How well do first-principles methods describe Sr3NiTa2O9 (P-3m1)?

Static dielectric constant: lab: 23 (ceramic, at microwave frequency) | calculated: r2SCAN+U and HSE06 36.9